| Crystal | Symmetry | Case | Method | Remark | Al 2p core-level shift (CLS) referenced to the ideal bulk crystal [eV] |
|---|---|---|---|---|---|
| alpha-Al2O3 | R-3c | C on Al's site, charge +1, atom: Al with 6 O at 1.79 to 2.26 Å, 3.1 Å from the defect | PBEsol ΔSCF on r²SCAN geometries | such values missed their lab check, which had only other elements | 0.65 |